DFT-r2SCAN run on Al4Co3Ru (#123) finished: lowest plasmon excitation energy = 20.78 eV, plasmonic figure of merit −ε′/ε″ at 633 nm = 0.02
DFT-r2SCAN run on AgBi2O8Ru (#65) finished: rms vibrational amplitude of silver along a single axis at T = 298 K = 0.081 Å, rms vibrational amplitude of bismuth along a single axis at T = 298 K = 0.072 Å, rms vibrational amplitude of ruthenium along a single axis at T = 298 K = 0.063 Å, rms vibrational amplitude of oxygen along a single axis at T = 298 K = 0.096 Å
HSE06+SOC run on Ba2LuO6Sb (#225), holes finished: Seebeck coefficient at 300 K and a carrier concentration of 1e+18 cm⁻³ = 747 μV/K, Seebeck coefficient at 300 K and a carrier concentration of 1e+19 cm⁻³ = 549 μV/K, Seebeck coefficient at 300 K and a carrier concentration of 1e+20 cm⁻³ = 352 μV/K, Seebeck coefficient at 300 K and a carrier concentration of 1e+21 cm⁻³ = 164 μV/K
HSE06+SOC run on CdCu2S2Se2Si (#42) finished: Seebeck coefficient at zero doping and 900 K with 1/τ(E) ∝ DOS(E) = -1024 μV/K
r2SCAN with HSE06 band edges run on BaAl(BO3)F2 (P-62c), Eu on Ba's site, in the growth that favours it most finished: formation energy with the Fermi level at midgap = 0.49 eV
r2SCAN with HSE06 band edges run on B4Ba2O11Sc2 (#15), La_Ba, under the most favorable growth conditions for the defect (remark: further charges may be stable) finished: defect formation energy at the valence band maximum (q = +1) = -2.92 eV
DFT-r2SCAN run on Ag3F14Hf2 (#2) finished: Ag 4d PDOS per atom integrated over occupied states = 9.3, centroid of the occupied Ag 4d PDOS (E_VBM = 0) = -2.08 eV, Hf 5d PDOS per atom integrated over occupied states = 1.4, centroid of the occupied Hf 5d PDOS (E_VBM = 0) = -4.17 eV, F 2p PDOS per atom integrated over occupied states = 5.6, centroid of the occupied F 2p PDOS (E_VBM = 0) = -3.16 eV
r2SCAN+U+rVV10 shifted to the HSE06 gap run on Br6CrH2 (#15) finished: computed absorption onset relative to the band gap = 0.07 eV, photon energy at which the direct absorption coefficient reaches 10 μm⁻¹ = 2.54 eV, linear absorption coefficient (direct transitions, 589 nm) = 6.0 per μm, ideal PCE at 0.5 μm absorber thickness (direct transitions only) = 26.5 %
r2SCAN with HSE06 band edges run on t-O2Zr, V_Zr finished: number of unpaired electrons in the 0 charge state = 2
r2SCAN with HSE06 band edges run on Ba2LaO6Sb (#148), Y_Ba, under the most favorable growth conditions for the defect finished: defect formation energy at the valence band maximum (q = +1) = -0.84 eV, defect formation energy at the valence band maximum (q = -1) = 7.70 eV
DFT-HSE06 run on CuLaSe2 (#14), Mn_Cu (remark: further charges may be stable) finished: E(+1/0) - E_VBM = 1.53 eV, E_CBM - E(+1/0) = 0.19 eV
r2SCAN+SOC run on BaS3Sn2 (#11), holes finished: Seebeck coefficient at 600 K and a carrier concentration of 1e+21 cm⁻³ = 34 μV/K